First-principles data

Q: What does r²SCAN give for an O atom (bonded to 3 Ga; 2.62 Å from the defect) at interstitial H (charge +1; as a hydroxyl; nearest metals Ga at 2.3 Å, Ga at 2.4 Å, Zn at 2.4 Å, Ga at 2.7 Å and Ga at 2.8 Å) in gallium zinc oxide (amorphous, 5 Ga per 1 Zn) (remark: such values missed their lab check; a learned potential made the glass)?
A: The ¹⁷O NMR quadrupolar coupling parameter C_Q is 4.30 MHz and the asymmetry parameter of the nuclear quadrupole interaction is 0.49.